Compound  Space group  Theory  Remark  net magnetization [μ_B/atom]
La2Cu2Ag  Cmmm  DFT (r2SCAN)  -  0.00
SrSiF6  R-3m  r2SCAN+rVV10  -  0.00
GdGaO3  Pnma  PBE0  -  0.00
Pt2Se  Pnma  DFT (r2SCAN)  -  0.00
Ag8Hg3MnGe4O16  Imm2  DFT (r2SCAN)  the magnetic order is undecided  0.13
Sn2Te3O8  Cmcm  DFT (r2SCAN)  -  0.00
ordered Sn0.5Ge0.25Si0.25  I-42d  r2SCAN+rVV10  -  0.00
ordered ZnGe0.9375Si0.0625O3  R3  r2SCANh  -  0.00